Computed values

compound & space group & system & functional & remark & E_surf [J/m²] \\
\hline
BiF₄Li & I4₁/a, no. 88 & (101)-oriented surface, 4.8 Å thick film & r²SCAN+D4 & - & 0.60 \\
Ta3Mo2Rh & Cmmm & (010) surface, 6.7 Å film & PBEsol & - & 3.37 \\
ζ-C₃V₄ & - & (11-20)-oriented surface, 4.3 Å thick film & HSE06 & doubtful: it includes the strain energy of another functional's geometry & 3.40 \\
LaZn₄ & Cmcm, no. 63 & (110)-oriented surface, 15.9 Å thick film & r2SCAN & - & 1.04 \\
AuBa₂P & Fm-3m, no. 225 & (110)-oriented surface, 13.8 Å thick film & HSE03 & doubtful: it includes the strain energy of another functional's geometry & 0.49 \\
RbAgHgTe2 & C2/m & (100) surface, 20.6 Å film & r2SCAN & - & 0.16 \\
ScSe₂Y & R3m, no. 160 & (11-20)-oriented surface, 3.8 Å thick film & PBEsol & - & 0.91 \\
Mg3ZrAu2 & Pmc21 & (110) surface, 8.1 Å film & HISS & doubtful: it includes the strain energy of another functional's geometry & 1.23 \\
AlFeLa₂O₆ & I4/m, no. 87 & (100)-oriented surface, 10.8 Å thick film & HSE06 & not the ground state & 1.09 \\
Al₃Fe₈ & R-3m, no. 166 & (10-11)-oriented surface, 3.4 Å thick film & r2SCAN & doubtful: it includes the strain energy of another functional's geometry & 2.37 \\
BiKTe₂ & R-3m, no. 166 & (10-10)-oriented surface, 6.5 Å thick film & PBEsol+D3(BJ) & doubtful: it includes the strain energy of another functional's geometry & 0.75 \\
Ge₂Ni₆Si & P-62m, no. 189 & (10-10)-oriented surface, 5.6 Å thick film & MACE-MPA-0 (machine-learned potential) & - & 1.82 \\